Computed values

When gaseous VO(NH2)3⁻ (doublet, anion of: triamidooxovanadium) is calculated with ωB97X-D3(BJ), the largest N-V-O angle is 114 degrees.